Calculated properties

Formula & System & Method & Remark & Polarisation switching barrier [meV per 10-atom cell] \\
\hline
one-layer AgSbP$_{2}$S$_{6}$ sheet adopting the CuInP$_{2}$S$_{6}$ structure & uniform polarization reversal at fixed lattice & DFT-PBEsol & not checked against measurements & 1.6 \\